Simulation summary

beta-Si3N4 (P63/m), Tc on Si's site, charge +1, spin 1, about Cs symmetry, nucleus: Si with 4 N at 1.72 to 1.73 Å, 3.0 Å from the atom with the most spin, mean of 2 alike | DD-PBE0 on HSE06 geometries (remark: the isotropic part lacks core polarization) | isotropic ²⁹Si hyperfine parameter A_iso: -7.59 MHz | ²⁹Si anisotropic HFCC A_aniso (A∥ = A_iso + 2A_aniso): -1.11 MHz
elemental silicon, lithium interstitial complexed with a gold substitutional, charge 0, spin 1, about C3v symmetry, nucleus: Si with 4 Si at 2.33 to 2.35 Å, 6.11 Å from the atom with the most spin, mean of 3 alike | PBEsol on HSE06 geometries (remark: the ground state is unsure; the isotropic part lacks core polarization) | isotropic ²⁹Si hyperfine parameter A_iso: -6.09 MHz | ²⁹Si anisotropic HFCC A_aniso (A∥ = A_iso + 2A_aniso): -1.58 MHz
4H-carborundum, nitrogen-on-carbon substitution complexed with a chlorine-on-carbon substitution, 4H polytype, charge +1, spin 1/2, on the hexagonal site of C and the hexagonal site of C, about C1 symmetry, nucleus: Si with 3 C at 1.83 Å, 1 Cl at 2.43 Å and 2 Si at 2.64 Å, with the most spin | PBEsol on HSE06 geometries (remark: the isotropic part lacks core polarization) | isotropic ²⁹Si hyperfine parameter A_iso: -66.6 MHz | ²⁹Si anisotropic HFCC A_aniso (A∥ = A_iso + 2A_aniso): -36.9 MHz
hafnium(IV) silicate (I41/amd), phosphorus-on-silicon substitution complexed with a fluorine-on-oxygen substitution, charge -1, spin 1/2, about C1 symmetry, nucleus: Si with 4 O at 1.66 to 1.74 Å and 1 P at 2.45 Å, 2.45 Å from the atom with the most spin | r2SCAN on HSE06 geometries (remark: this charge is never the stable one; the isotropic part lacks core polarization) | isotropic ²⁹Si hyperfine parameter A_iso: -36.2 MHz | ²⁹Si anisotropic HFCC A_aniso (A∥ = A_iso + 2A_aniso): -4.08 MHz
zinc-blende Si0.5Ge0.5, silver-on-silicon substitution, an ordered alloy, charge 0, spin 1/2, about Cs symmetry, nucleus: Si with 4 Ge at 2.38 to 2.40 Å, 4.67 Å from the atom with the most spin, mean of 2 alike | r2SCAN on HSE06 geometries (remark: not the lowest state that a search found; not HSE06's ground state; may be spin-contaminated; sensitive to the k-mesh; rough, as it's sensitive to the k-mesh; the isotropic part lacks core polarization) | isotropic ²⁹Si hyperfine parameter A_iso: -14.9 MHz | ²⁹Si anisotropic HFCC A_aniso (A∥ = A_iso + 2A_aniso): -3.77 MHz
sapphire (aluminum(III) oxide), silicon-on-aluminum substitution complexed with a carbon-on-oxygen substitution, charge +2, spin 1/2, about C1 symmetry, nucleus: Si with 5 O at 1.78 to 1.92 Å and 1 C at 1.87 Å, part of the defect, 1.87 Å from the atom with the most spin | DD-PBE0 on HSE06 geometries (remark: the isotropic part lacks core polarization) | isotropic ²⁹Si hyperfine parameter A_iso: 42.8 MHz | ²⁹Si anisotropic HFCC A_aniso (A∥ = A_iso + 2A_aniso): 0.80 MHz
quartz (silicon(IV) oxide) (P3221), hafnium-on-silicon substitution complexed with a hafnium-on-silicon substitution, charge +1, spin 1/2, about C1 symmetry, nucleus: Si with 4 O at 1.60 to 1.61 Å, 3.29 Å from the atom with the most spin | DD-PBE0 on HSE06 geometries (remark: the isotropic part lacks core polarization) | isotropic ²⁹Si hyperfine parameter A_iso: 1.66 MHz | ²⁹Si anisotropic HFCC A_aniso (A∥ = A_iso + 2A_aniso): -0.42 MHz